First-principles data

ordered In0.5Al0.5S (#8) was studied in evGW0@r2SCAN, where its computed VBM–CBM gap equals 1.83 eV.
Sn2Se (#63) (P = 2 GPa) was studied in optB86b-vdW, where its computed VBM–CBM gap equals 0.00 eV.
Within HSE06, ThCaRb2S4 (#10) is found to have a computed VBM–CBM gap of 3.21 eV.
Within GFN1-xTB (tight binding), PtS (P42/mmc) (-1.5% uniaxial strain along [100]) is found to have a computed VBM–CBM gap of 0.00 eV. Measurements on unstrained PtS (tetragonal, B17, P42/mmc) find an optical gap of 0.8 eV (polycrystal).